Calculated properties

Task: estimate the r2SCAN result for Hf2GaB6 (P6/mmm).
Answer: electronic density of states near the Fermi level (within about 0.2 eV) 0.180 states/eV per atom

Q: What does LDA give for Nb$_{4}$AsP$_{3}$ (Pmm2, orthorhombic) (under biaxial strain of -4.5% in the (001) plane)?
A: The electronic density of states near the Fermi level (within about 0.2 eV) is 0.245 states/eV per atom.